First-principles data

* monoclinic Ba2Mg2Zn3 [C2/m]: r2SCAN CIELAB lightness 84, a* -2, color parameter b* 1, C* 2